Formula & System & Method & Remark & Al-O bond length within the adsorbate [Å] & C-O bond length within the adsorbate [Å] & Longest C-N bond length within the adsorbate [Å] & Longest Al-I bond length within the adsorbate [Å] \\
\hline
Al(dmap)I2 adsorbed on Al/Cu-terminated θ-CuAl2(101) & dmap: 1-dimethylamino-2-propoxide & rev-vdW-DF2 & some starts fell apart, so it may be short-lived & 1.84 & 1.46 & 1.50 & 2.81 \\